## Rh2Ir3Pt3 (C222)
r²SCAN results
mean nearest-neighbour (NN) distance of iridium for a coordination number of 12: 2.732 Å

## orthorhombic Al6Co5IrTa4 (Fmm2)
GGA-PBEsol results
mean nearest-neighbour (NN) distance of iridium for a coordination number of 12: 2.715 Å